{"formula": "P4 Ru6 Zn1", "sg": "P-6m2, No. 187", "xc": "r2SCAN", "density of states at the Fermi level [per eV per atom]": 0.43}
{"formula": "Ag2 Yb1", "sg": "I4/mmm, No. 139", "xc": "r2SCAN", "d ln μ/d ln V of the magnetic moment μ": -1.96, "modulus of hydrostatic compression [GPa]": 65.6}
{"formula": "C16H16", "sg": "P-4n2", "xc": "r2SCAN + spin-orbit coupling", "spin splitting ΔEVB [meV]": 0.00, "conduction-band spin splitting Δc [meV]": 0.00}
{"formula": "Cs1 H2 I1", "sg": "Pmmn, No. 59", "xc": "r2SCAN+rVV10", "conduction-band effective mass [m_e]": 1.00}
{"formula": "Ba2 S1 Sb2 Sr2", "sg": "I4/mmm, No. 139", "xc": "HSE06", "calculated bandgap [eV]": 1.16}
{"formula": "HfFe2B2", "sg": "I4/mmm", "xc": "r2SCAN", "N(EF) with SOC [per eV per atom]": 0.29, "SOC-corrected cohesive energy [eV atom⁻¹]": 6.09}
{"formula": "N1 Sb1 Zr6", "sg": "R-3, No. 148", "xc": "r2SCAN", "colour parameter L*": 77, "a* coordinate in CIELAB color space": -1, "b* value": -1, "C*": 1}
{"formula": "Ag4 Mg3 Sn2", "sg": "C2/m, No. 12", "xc": "r2SCAN", "interband part of Im ε(ω) at a photon energy of 0.5 eV": 30, "interband part of Im ε(ω) at a photon energy of 0.75 eV": 31, "interband part of Im ε(ω) at a photon energy of 1 eV": 36, "interband part of Im ε(ω) at a photon energy of 1.25 eV": 36, "interband part of Im ε(ω) at a photon energy of 1.5 eV": 31, "interband part of Im ε(ω) at a photon energy of 2 eV": 25}